Calculated properties

| compound | symmetry | system | functional | remark | result |
|---|---|---|---|---|---|
| InCrTe4 | C2/m | - | r2SCAN+rVV10 | - | enthalpy of formation -0.3 eV per atom |
| LaMnOSe2 | No. 12 | (101) slab, O termination above Se | DFT (r2SCAN) | - | outward shift δz of outer O atoms with respect to mid-slab -0.39 Å |
| IrAsS4 | C2/m | (100) surface, ending in S over S and IrAs | r2SCAN+rVV10 | - | E_cleav 22.2 meV/Å^2; tensile surface stress τ averaged over in-plane directions 0.2 N/m |
| Sr3GaP3 | Cmce | (001) surface, ending in Sr over 2 Sr, from the bulk band edges | r2SCAN+rVV10 | - | electron affinity 2.4 eV |
| Cu2CdSiTe2Se2 | No. 42 | substitutional indium on the cadmium site (InCd), at the allowed chemical potentials that minimize its formation energy | r2SCAN+rVV10 with HSE06 band edges | - | ΔEf(q = +1) with the Fermi energy at the VBM -0.01 eV; ΔEf(q = 0) with the Fermi energy at the VBM 1.02 eV; ΔEf(q = -1) with the Fermi energy at the VBM 2.14 eV |
| Pd3B | No. 62 | S as a dilute alloying solute | DFT (r2SCAN) | it replaces B; with a chemical potential of -0.56 eV for the replaced atom | heat of solution with respect to the pure elemental solute -0.18 eV |
| InAlP2 | I-42d | interstitial H | r2SCAN with HSE06 band edges | - | transition level (+1/-1) above Ev 1.40 eV; transition level (+1/-1) below Ec 0.95 eV |
| InVO4 | Cmcm | Sn on In's site, in the growth that favours it most | r2SCAN with HSE06 band edges | - | ΔEf(q = +1) with the Fermi energy at the VBM -2.67 eV; ΔEf(q = 0) with the Fermi energy at the VBM 1.14 eV; ΔEf(q = -1) with the Fermi energy at the VBM 5.04 eV |
| ordered In0.5Al0.5Sb | No. 122 | indium vacancy (VIn), at the allowed chemical potentials that minimize its formation energy | r2SCAN+rVV10 with HSE06 band edges | - | ΔEf(q = -2) with the Fermi energy at the VBM 3.50 eV; ΔEf(q = -3) with the Fermi energy at the VBM 4.14 eV |
| Lu5GaS9 | No. 2 | lutetium interstitial (Lu_i) | r2SCAN with HSE06 band edges | further charges may be stable | no. of unpaired e⁻ (charge +3) 0.00; no. of unpaired e⁻ (charge +2) 1; no. of unpaired e⁻ (charge +1) 0.00 |
| MgHfN2 | I41/amd | S on N's site | r2SCAN with HSE06 band edges | - | donor level (+1/0) above Ev 1.78 eV; donor level (+1/0) below Ec 0.00 eV |
| rock salt LaBi | - | (111) slab, half a layer of Bi termination above La | r2SCAN+rVV10 | - | surface energy γ 1.4 J m-2 |
| orthorhombic perovskite LaCrO3 | - | (121) slab, 4 O termination above O | r2SCAN+U | - | Cr magnetic moment (topmost sites, within atomic spheres) 2.27 μB |
| Li2AgSb | No. 216 | (331) slab, half a layer of Li termination above Li and Sb, from the bulk band edges | hybrid DFT (HSE06) | - | ionization potential 3.4 eV |
| half-Heusler ZrRhBi | - | (100) slab, half a layer of Rh termination above ZrBi, from the bulk band edges | hybrid DFT (HSE06) | - | ionization potential 4.2 eV |
| Ba3SrBiO6 | No. 148 | (01-12) slab, half a layer of Ba2Sr2 termination above O, from the bulk band edges | hybrid DFT (HSE06) | - | ionization potential 2.3 eV |